According to HSE06+BSE, Y$_2$VAsO$_8$ in I-4m2, #119 has a lowest direct exciton binding energy of 1.716 eV, an energy of the lowest optically active exciton of 3.886 eV and an index of refraction at 589 nm (excitons included) of 1.992.